Calculated properties

## KBeAs (P-6m2)
HSE06 results
calculated electronic band gap: 1.69 eV

## YBiO2I2 (P4mm)
DD-r2SCANH with spin-orbit coupling results
minimum direct energy gap less the fundamental gap with the dielectric-dependent hybrid DD-r²SCANH: 0.23 eV

## AlHSe (P2_1/m)
r²SCAN results
atomic volume: 18.1 A^3/atom

## NaTe3 (P-3c1), species: O2, start: crystal
r²SCAN results
energy released on O2 uptake: 3.98 eV per molecule
gravimetric O2 uptake in the first step: 5.9 %

## Ac2CoInO6 (C2/m)
r2SCAN+U results
volumetric mass density: 9.26 g/cm3
signed distance to the hull of all other phases (positive above): 32 meV per atom

## Cs2FeO3 (Cmcm)
r2SCAN+U results
volumetric mass density: 5.29 g/cm3
signed distance to the hull of all other phases (positive above): 52 meV per atom

## YScSe3 (Fddd)
r2SCAN+rVV10 results
net magnetic moment μ: 0.00 μB/atom

## NiTiS3 (R-3)
r²SCAN results
net magnetic moment μ: 0.00 μB/atom